{"formula": "reaction Ru(cymene)(chd)* + O* → Ru(cyclo[C(CH(CH3)2)CHCHC(CH2)CHCH])(chd)* + OH* on Ru(0001)", "case": "chd: 1,3-cyclohexadiene, cymene: p-cymene", "xc": "rev-vdW-DF2", "remark": "this method missed its lab check", "activation energy relative to the separately adsorbed reactants [eV]": 1.37}
{"formula": "elementary step CH2CCHCCH2* + O* → CH2CCHCCH* + OH* on Mo(111)", "xc": "rev-vdW-DF2", "remark": "this method missed its lab check", "activation energy relative to the separately adsorbed reactants [eV]": 1.17}